Calculations on Mo incorporated on the Zr sublattice (next to 12 Cr, 3 Ta and 1 Zr) in Cr8TaZr3 in Cm (site fraction 1/9) with r²SCAN yield a lattice constant a of 8.598 Å, a lattice constant b of 4.964 Å, a lattice constant c of 8.608 Å, a mean distance from the doped site to its 16 nearest neighbours of 2.906 Å and a change in volume per atom of -1.205 %.
Calculations on Mo2SSeTe2 in Pm with revTPSS yield a calculated band gap of 0.00 eV.
With PBEsol, we obtain for a neutral Ni vacancy (next to 4 Co and 8 Ni) in CoNi6Sb in P4/mmm (vs. pure elements, 32 atoms/cell) a formation energy of 1.93 eV.
With r²SCAN, we obtain for the (010) surface of Ag2Cr2S6Sb in C2/m (10.7 Å thick) a largest spin moment on one atom of 2.774 μB.
With PET-OMAD-S (machine-learned potential), we obtain for the (11-20) surface of BaGe2Pd in R-3m (6.4 Å thick) a surface energy of 0.74 J/m2.
Calculations on ZrTi2N4 in Cmcm with r²SCAN yield a lattice constant a of 2.980 Å, a lattice constant b of 9.778 Å, a lattice constant c of 9.972 Å, a density of 5.556 g/cm³, a mean distance to the nearest neighbour of 2.048 Å and a mean distance from Ti to its 6 nearest neighbours of 2.066 Å.
With optPBE-vdW, we obtain for Ga incorporated on the In sublattice (site 5 of 6) in Al2In6P5Sb3 in Pm (site fraction 1/12) a substitution energy of 0.00 eV.
Calculations on the (110) surface of Fe2GeSi in P4/mmm (5.9 Å film) with mTASK yield a density of states within about 0.2 eV of the Fermi level of 0.780 states/eV per atom, a spin polarisation near the Fermi level of -52.54 % and a largest spin moment on one atom of 2.521 μB.